Calculated properties

[r²SCAN] NaGdPd2F8 (I422): Vzz(Na) = 0.52 ×10²¹ V/m², electric field gradient asymmetry η at the sodium nucleus = 0.00, magnitude of the Na quadrupole coupling constant = 1.30 MHz, highest-frequency Na NQR line = 0.651 MHz, Vzz(Gd) = 12.5 ×10²¹ V/m², electric field gradient asymmetry η at the gadolinium nucleus = 0.00